Computed values

Crystal  Space group  Theory  Remark  Enthalpy of mixing ΔH_mix from the Fm3̄m end members TiFe₂Sn and HfFe₂Sn [meV atom⁻¹]
Hf₂TiFe₆Sn₃  Immm  LDA  doubtful: it includes the strain energy of another functional's geometry  6.815